Simulation summary

r2SCAN gives NaMn2N3 (Cmc21) a rigidity modulus of 43 GPa and a Young's modulus (Y) of 116 GPa. the study of a defect (r2SCAN+rVV10, against HSE06's band edges) gives a Na interstitial in orthorhombic Ag2GeSTe2 (Cmc2_1) a ΔEf of the defect at midgap under optimal growth conditions for its formation of 0.99 eV and a midgap interstitial formation energy E_form relative to the elemental phase of -1.22 eV. G0W0@r2SCAN predicts that rhombohedral CaSn4Te5 (R-3m) (against: InP) has a theoretical QP gap at the G0W0 level of 0.71 eV. r2SCAN+rVV10 gives the hexagonal Ga5Mg (10-13) surface (P6/mmm) (remark: perhaps lowered by a distortion) a surface energy γ of 0.22 J/m2. r2SCAN predicts that orthorhombic BiInTe (Pnma) has a net magnetic moment μ of 0.00 μB/atom. r2SCAN predicts that MgNbPt2 (Fm-3m) has a volume per atom of 16.4 Å^3/atom. r2SCAN+rVV10 gives the (110) surface of Li2PdGe (F-43m) a surface energy γ of 1.08 J/m2. r2SCAN gives the triclinic HfO8Ti3 (-1 1 2) surface (P-1) a surface energy γ of 1.05 J/m2.